Simulation summary

formula  symmetry  case  theory  result  measured
SrTlCl$_3$  Pnma, no. 62  -  r2SCAN+rVV10  ρ 4.25 g cm⁻³; cohesive energy of the solid 3.85 eV per atom  -
TlMo3Se3  P63/m  -  r²SCAN  ρ 7.45 g cm⁻³; formation energy with respect to competing phases -62 meV per atom; cohesive energy of the solid 4.38 eV per atom  -
BiNa$_2$  Immm, no. 71  -  r2SCAN+rVV10  ρ 4.81 g cm⁻³; formation energy with respect to competing phases 49 meV per atom; cohesive energy of the solid 2.01 eV per atom; electronic density of states at the Fermi level N(E$_F$) 0.22 per eV per atom  -
La2Ti2O7  Cmc21  -  r2SCAN+U  ρ 5.77 g cm⁻³; formation energy with respect to competing phases 7 meV per atom  La2Ti2O7 (monoclinic layered perovskite, P21): density = 5.78 g/cm³ (theoretical density from unit cell)
Al$_7$Zn$_2$Na$_2$P$_9$  R3m, no. 160  -  r2SCAN+rVV10  ρ 2.68 g cm⁻³; formation energy with respect to competing phases 22 meV per atom; cohesive energy of the solid 3.85 eV per atom  -
RhTbO$_3$  P2$_1$/m, no. 11  -  r2SCAN+rVV10  ρ 9.17 g cm⁻³; formation energy with respect to competing phases 27 meV per atom  -
DyPt3Si2  C2/m  -  r²SCAN  ρ 13.35 g cm⁻³; formation energy with respect to competing phases -9 meV per atom; electronic density of states at the Fermi level N(E$_F$) 0.45 per eV per atom  -
PtAuHg2  I4/mmm  -  r²SCAN  ρ 17.86 g cm⁻³; formation energy with respect to competing phases 163 meV per atom; cohesive energy of the solid 2.44 eV per atom; electronic density of states at the Fermi level N(E$_F$) 0.30 per eV per atom  -
SnGe$_4$Si$_5$  I$\bar{4}$, no. 82  -  r²SCAN  ρ 4.09 g cm⁻³; formation energy with respect to competing phases 32 meV per atom; cohesive energy of the solid 4.18 eV per atom  -
Ni$_{15}$Zr$_6$Si$_7$  R3m, no. 160  without spin polarization  r²SCAN  ρ 7.34 g cm⁻³; cohesive energy of the solid 5.64 eV per atom; electronic density of states at the Fermi level N(E$_F$) 0.515 per eV per atom  -
copper(II) selenide (CuSe)  P6$_3$mc, no. 186  -  r2SCAN+rVV10  ρ 5.98 g cm⁻³; formation energy with respect to competing phases 33 meV per atom; cohesive energy of the solid 3.57 eV per atom; electronic density of states at the Fermi level N(E$_F$) 0.71 per eV per atom  CuSe (P63/mmc): cohesive energy = 603 kJ/mol (heats of formation); CuSe (klockmannite, P63/mmc): density = 5.99 g/cm³ (natural mineral)
SnIr$_2$Sb  Pmmn, no. 59  -  r²SCAN  ρ 13.34 g cm⁻³; cohesive energy of the solid 5.28 eV per atom; electronic density of states at the Fermi level N(E$_F$) 0.397 per eV per atom  -